GeNb$_2$Te$_4$ (#14) / the study of doping limits (r²SCAN+rVV10, against HSE06's band edges) / n-type doping limit below the conduction-band bottom -0.69 eV
Ba$_3$Ti$_2$Nb$_2$O$_{12}$ (#160) / DFT-HSE06 / computed band gap 3.95 eV
Sr$_4$Be$_2$Sb$_2$S$_3$ (#164) / r²SCAN+rVV10 / formation energy -1.54 eV per atom
TlBi$_2$In$_3$S$_9$ (#11) / DFT-r2SCAN / shear modulus 18 GPa / Young's modulus 45 GPa